Q: What does r²SCAN+rVV10 give for the band of the umbrella of CH3 bonded to N (mixed with the antisymmetric deformation of CH3 bonded to N; 2 modes per cell) at the reacting site after the step SiMe3(NMe2) → SiMe3* + NMe2* on bare α-quartz SiO₂(0001) with a siloxane-bridged termination (1.4 nm² cell) (remark: not checked against measurements; the product may have lower forms)?
A: The IIR per cell (E ⊥ surface) is 0.3 km/mol.